Al3NiSc3Si2(10-10) (P-62m), 5.7 Å film by r2SCAN meta-GGA → avg. NN distance rNN 2.583 Å, height difference between the highest and lowest nuclei in the film 4.468 Å, closest atom–atom distance 2.525 Å